## TiP2O6F2 (space group P-3m1), mobile electrons
r²SCAN+SOC results
S (600 K, doping 1e+18 cm⁻³): -716 μV/K
S (600 K, doping 1e+19 cm⁻³): -518 μV/K
S (600 K, doping 1e+20 cm⁻³): -324 μV/K
S (600 K, doping 1e+21 cm⁻³): -162 μV/K

## Al2AsP (space group P-4m2), at 300 K
r2SCAN results
median mean free path of heat-carrying phonons: 420 nm
median group velocity v_g of the heat carriers: 3.5 km s⁻¹
median phonon lifetime (heat-carrying modes): 120 ps

## Nd2O2Te (space group I4/mmm)
r2SCAN results
average on-site force constant of Nd: 195 N/m
average on-site force constant of O: 165 N/m
average on-site force constant of Te: 57 N/m

## TiSnO4 (space group I-4m2), at 600 kelvin
r2SCAN results
cutoff frequency for 50% of the phonon heat transport in 100 nm grains: 104 cm-1
cutoff frequency for 90% of the phonon heat transport in 100 nm grains: 299 cm-1

## Pb6S5 (space group C2/m), valence-band holes
r²SCAN+SOC results
remark: The undoped crystal's own electrons and holes change the coefficient by 10 μV/K or more up to 10²⁰ per cm³ at 300 K, up to 10²⁰ at 600 K and up to 10²¹ at 900 K, and the second set's often at heavier doping and lower temperature too. Those values, of which some even have their sign reversed, hang on the overlap, and on giving electrons and holes the same relaxation time. r2SCAN can close a real gap. HSE06 gives these bands no gap
peak relaxation-time-normalized power factor at room temperature: 7.4 ×10¹⁰ W/(m K² s)
peak relaxation-time-normalized power factor at 600 K: 15 ×10¹⁰ W/(m K² s)
peak relaxation-time-normalized power factor at 900 K: 12 ×10¹⁰ W/(m K² s)

## BaZr(BO3)2 (space group R-3), B 1s core level, reference: ZrB2, in space group 191
r2SCAN results
binding energy E_B (E_VBM = 0): 189.01 eV
BE shift: 1.11 eV
initial-state component of the XPS chemical shift: -1.71 eV
final-state part of the XPS binding energy shift: 2.82 eV

## Ba2Sr(BO3)2 (space group C2/m), at 300 kelvin
r2SCAN results
lattice thermal conductivity along the a axis: 2.4 W/mK
LTC along the b-axis: 1.7 W/mK
lattice thermal conductivity along [001]: 1.6 W/mK

## 1T-HfS2 (space group P-3m1), at 300 kelvin
r²SCAN+rVV10 results
median v_g of heat-carrying phonons along the direction of lowest κ: 1.4 km s⁻¹
median lifetime of phonons carrying heat along the worst-conducting direction: 82 ps

## MnGa4O8 (space group C2/m), at 300 kelvin
r²SCAN+U results
frequency below which phonons contribute 50% of κ_L: 83 cm-1
frequency below which phonons contribute 90% of κ_L: 217 cm-1

## NaEuGeO4 (space group Pnma)
r²SCAN and HSE06 results
highest longitudinal-optic (LO) polar mode frequency: 831 cm-1

## Ho3Tl5 (space group Cmcm), Tl 4f XPS peak, reference: thallium, in space group 194
r2SCAN results
BE relative to E_F: 117.60 eV
BE shift: -0.20 eV
initial-state component of the XPS chemical shift: 0.01 eV
final-state part of the XPS binding energy shift: -0.21 eV

## antiperovskite Ti3InC (space group Pm-3m)
r2SCAN results
√⟨u²⟩ per Cartesian component for Ti at 298 K: 0.071 Å
√⟨u²⟩ per Cartesian component for In at 298 K: 0.070 Å
√⟨u²⟩ per Cartesian component for C at 298 K: 0.066 Å

## YBiO4 (space group P2/c), at 600 K
r2SCAN results
frequency below which phonons contribute 50% of κ_L: 65 cm-1
frequency below which phonons contribute 90% of κ_L: 363 cm-1

## BaBiO2Cl (space group Cmcm), valence-band holes
HSE06+SOC results
S (600 K, doping 1e+18 cm⁻³): 730 μV/K
S (600 K, doping 1e+19 cm⁻³): 531 μV/K
S (600 K, doping 1e+20 cm⁻³): 333 μV/K
S (600 K, doping 1e+21 cm⁻³): 135 μV/K

## LaY3O6 (space group C2)
r2SCAN results
V/N: 15.8 Å³ per atom

## Rb4MnBr6 (space group R-3c), at 300 kelvin
r²SCAN+U+rVV10 results
cubic force at classical thermal amplitudes (% of harmonic): 29
percentage contribution of four-phonon processes to the scattering of heat-carrying phonons: 11
percentage contribution of tunneling to thermal conductivity: 37